formula & space group & system & functional & remark & result & experiment \\
\hline
VTiC₂ & #166 & - & PBE & - & density of states within about 0.2 eV of the Fermi energy 0.428 states/eV per atom; ⟨vF⟩ 4.009 10⁵ m/s & - \\
In₃P₂As & #9 & +1% uniaxial strain along [001] & PBE0@PBE & - & calculated band gap Eg 1.54 eV & - \\
ordered AlP₀.₈As₀.₂ & #119 & - & PBE & - & harmonic mean of the directional hole effective masses 0.349 m0 & - \\
ordered AlAs₀.₇₅P₀.₂₅ & #215 & - & PBE+D3(BJ) & - & electron effective mass m* 0.37 m0 & - \\
Sc3Al2BN6 & C2/m & - & r2SCAN & - & calculated band gap Eg 0.49 eV & - \\
BaPbSn2O6 & P4/mmm & - & PBE+U & - & electron effective mass m* 0.23 m0 & - \\
YPtBi & F-43m & +0.8% uniaxial strain along [001] & PBEsol & - & V/N 24.6 A^3/atom & - \\
AgW₃ & #10 & +2% biaxial strain in the (010) plane & PBE & - & density of states within about 0.2 eV of the Fermi energy 0.710 states/eV per atom; ΔE vs. the undeformed cell 14.84 meV per atom; half-trace of the in-plane stress tensor (compression negative) 7.056 GPa & - \\
SbIn₃O₆ & #146 & - & HSE06@PBE & - & calculated smallest valence-to-conduction band gap at the same k-point 2.601 eV & - \\
Hf2PtS5Se & - & sheet & PBEsol & doubtful & electron affinity 4.91 eV & - \\
tellurium-I & - & - & SevenNet-0 (machine-learned potential) & doubtful: it relaxed to a cell whose proportions differ from the given one's by over 8% & bulk modulus 52 GPa & bulk modulus = 23 GPa (298 K) \\
Al₂NP & #156 & - & PBE & - & bulk modulus 108 GPa & - \\
SnLiKN₂ & #115 & - & PBE0@PBE & - & calculated smallest valence-to-conduction band gap at the same k-point 2.187 eV & - \\
GdTiGe & I4/mmm & -1% biaxial strain in the (001) plane & r2SCAN & - & density of states within about 0.2 eV of the Fermi energy 0.360 states/eV per atom; spin polarization near EF 25.65 %; maximum site-projected spin moment 7.038 μB & - \\
gallium selenide & - & two-dimensional structure, +1% uniaxial strain along a shortest lattice vector & PET-MAD-S 1.6 (machine-learned potential) & without LO-TO splitting & highest phonon wavenumber at q = 0 (without LO–TO splitting) 299 cm^-1 & - \\
W4Se5Te3 & P3m1 & - & PBE+D3(BJ) & - & electron effective mass m* 0.48 m0 & - \\
BiAlO₄ & #152 & - & PBE & doubtful: it includes the strain energy of another functional's geometry & relative total energy (P3221 phase taken as zero) 0.01 meV per atom & - \\
VNbSiN & R3m & at 6 GPa & PBE & - & density of states within about 0.2 eV of the Fermi energy 0.966 states/eV per atom; ⟨vF⟩ 2.942 10⁵ m/s & - \\
NbGaSe₄ & #10 & -0.8% biaxial strain in the (100) plane & PBE+D3(BJ) & - & length of lattice vector a 5.857 angstrom; unit-cell parameter b 3.478 angstrom; unit-cell parameter c 6.461 angstrom; volumetric mass density 6.038 g cm⁻³; nearest-neighbor distance averaged over all atoms 2.553 angstrom; shortest Ga nearest-neighbour distance 2.526 angstrom & - \\
Al₈Ag₃Ti & #21 & - & PET-OMat-S (machine-learned potential) & without LO-TO splitting & highest phonon wavenumber at q = 0 (without LO–TO splitting) 352 cm^-1 & - \\
ordered AsSbSe₀.₅Te₂.₅ & #8 & - & PET-OMAD-S (machine-learned potential) & - & bulk modulus 39 GPa & - \\
MoTiZr₂N₄ & #119 & -2% biaxial strain in the (001) plane & PET-OMAD-S (machine-learned potential) & - & V/N 10.4 A^3/atom & - \\
AlTi₂La₃O₉ & #164 & - & PBE & - & density of states within about 0.4 eV of the Fermi energy 0.389 states/eV per atom; spin polarization near EF 12.59 %; maximum site-projected spin moment 0.327 μB & - \\
MnRhCd2 & Fm-3m & at 1.5 GPa & LDA (VWN) & - & density of states within about 0.2 eV of the Fermi energy 0.638 states/eV per atom; ⟨vF⟩ 4.384 10⁵ m/s; spin polarization near EF -30.65 %; maximum site-projected spin moment 3.652 μB & - \\
GaIn₂Sb₃ & #119 & - & PET-OMat-S (machine-learned potential) & - & formation energy from the elements -0.11 eV atom⁻¹ & - \\
ordered ZnSiSe₁.₅Te₁.₅ & #8 & - & LDA & - & calculated band gap Eg 0.00 eV & - \\
CoCu2Ni & Cmmm & - & PBEsol & doubtful: it includes the strain energy of another functional's geometry & formation energy from the elements 0.17 eV atom⁻¹ & - \\
ordered CsSnCl₂.₅Br₀.₅ & #65 & - & HSE06@PBE & - & calculated smallest valence-to-conduction band gap at the same k-point 0.987 eV & - \\
AuCo₃ & #221 & +4.5% uniaxial strain along [111] & optB88-vdW & - & density of states within about 0.2 eV of the Fermi energy 1.074 states/eV per atom; ⟨vF⟩ 3.225 10⁵ m/s; spin polarization near EF -73.78 %; maximum site-projected spin moment 1.659 μB & - \\
ordered Ge₀.₁Si₀.₉ & #82 & -0.8% biaxial strain in the (001) plane & GFN1-xTB (tight binding) & - & V/N 22.0 A^3/atom & - \\
SnSiO4 & P2 & on the lattice of TiSiO4 & MS2 & - & calculated band gap Eg 3.12 eV & - \\
β′-RuTa & - & +1.2% uniaxial strain along [100] & PET-OMAD-S (machine-learned potential) & - & ΔE vs. the undeformed cell 1.385 meV per atom; axial stress under uniaxial loading (tensile positive) 2.365 GPa & - \\